DFT results

Calculations on Y2ScInN4 [R3m] with vdW-DF-C09 yield a hole effective mass mh* harmonically averaged over directions of 0.424 m0. Calculations on ordered AlP₀.₂₅As₀.₇₅ [R3m] (lattice fixed to that of Ga₄PAs₃) with optB88-vdW yield a hole effective mass mh* harmonically averaged over directions of 0.278 m0. Calculations on PtRb₂Si₂ [P3̄m1] with DFT (r2SCAN) (remark: doubtful: the gap is so narrow that the bands may be inverted) yield a hole effective mass mh* harmonically averaged over directions of 0.335 m0. Calculations on ordered Tl₃Si₀.₅Ge₀.₅F₇ [Cmmm] (P = 6 GPa) with revPBE yield a hole effective mass mh* harmonically averaged over directions of 1.050 m0. Calculations on a freestanding sheet of WSSe (εxx = +4%, other strain components zero, x ∥ shortest lattice vector) with DFT-PBEsol (remark: doubtful) yield a hole effective mass mh* harmonically averaged over directions of 2.432 m0. With DFT-PBEsol, we obtain for ordered HfGe₀.₅Si₀.₅O₄ [Cmm2] (+3.6% [001]/[100] shear strain) a hole effective mass mh* harmonically averaged over directions of 2.047 m0, a strain energy Es of 4.971 meV/atom and a τ of 4.208 GPa. Calculations on VInO₄ [Cmmm] with DFT-PBE yield a hole effective mass mh* harmonically averaged over directions of 2.011 m0. Calculations on ZnSnMg₆Se₈ [C2/m] (under biaxial strain of -3% in the (001) plane) with GLLB-SC yield a hole effective mass mh* harmonically averaged over directions of 0.593 m0. Calculations on Al₄GeO₈ [C2/m] with DFT-PBEsol yield a hole effective mass mh* harmonically averaged over directions of 4.956 m0. With DFT (LDA), we obtain for ordered Hf₀.₂₅Zr₀.₅Ti₀.₂₅O₂ [Pm] (uniaxial strain ∥ [001]: +1%) a hole effective mass mh* harmonically averaged over directions of 2.529 m0, a strain energy Es of 0.191 meV/atom and a uniaxial stress (tension positive) of 0.398 GPa. With DFT-PBE, we obtain for Al₃In₄P₇ [R3m] a hole effective mass mh* harmonically averaged over directions of 0.234 m0. With DFT-PBE, we obtain for Ba2HfTiO6 [Fm-3m] (remark: doubtful) a hole effective mass mh* harmonically averaged over directions of 1.161 m0.